Calculated properties

We ran r2SCAN on Li6HgSn (R-3m) and found that its Fermi-level DOS including spin-orbit effects is 0.30 per eV per atom.
We ran r2SCAN on Pd4Zn3In2 (C2/m) and found that its hyperbolic window width is 0.00 eV and its average interband contribution to Im(ε) in the 800–2500 nm range is 20.
When CaZnO2 (Pna21) is calculated with r2SCAN, the energy above the hull (EAH) is 91 meV atom⁻¹, the crystal binding energy relative to isolated atoms is 4.65 eV/atom and the volumetric mass density is 4.04 g/cm3.
When La3PtGe (Pnma) is calculated with r2SCAN, the Fermi-level DOS including spin-orbit effects is 0.84 per eV per atom.